Simulation summary

Q: What does DFT (LDA) give for cubic AlIrZrMg (space group F-43m)?
A: The harmonic mean of the directional hole effective masses is 0.613 m₀.

Q: What does DFT-PBEsol give for Ag2ClI (space group I-42d)?
A: The harmonic mean of the directional hole effective masses is 0.523 m₀, the G_Hill is 4.53 GPa, the E_Hill is 13.04 GPa, the C11 is 37.65 GPa, the C12 is 33.41 GPa and the C13 is 35.19 GPa.

Task: estimate the mTASK result for trigonal Ba2SH2 (space group P-3m1).
Answer: harmonic mean of the directional hole effective masses 0.989 m₀

Task: estimate the DFT-PBEsol result for andalusite-type Al2GeO5.
Answer: harmonic mean of the directional hole effective masses 2.743 m₀ and median of the optical transition energies 11.36 eV

Q: What does optPBE-vdW give for a freestanding sheet of monoclinic GaIn5Se3S3 (space group Cm) (number of layers: 2) (remark: doubtful)?
A: The harmonic mean of the directional hole effective masses is 3.060 m₀.

Task: estimate the vdW-DF3-opt1 result for triclinic GaAlHgTe2Se2 (space group P1) (remark: doubtful).
Answer: harmonic mean of the directional hole effective masses 0.260 m₀

Q: What does r²SCAN+D3(BJ) give for orthorhombic Tl2O2ClBr (space group Pmm2) (remark: doubtful)?
A: The harmonic mean of the directional hole effective masses is 1.707 m₀.

Task: estimate the DFT-r2SCAN result for monoclinic In4Sc4Te3Se5 (space group Cm).
Answer: harmonic mean of the directional hole effective masses 0.511 m₀